DFT results

NaLiTeO4 (I-4) was studied in PBEsol, where its effective mass of electrons equals 0.65 m_0. CdZn4Al2 (C2/m) was studied in PBEsol (remark: without LO-TO splitting), where its ω_max(Γ) equals 421 cm⁻¹.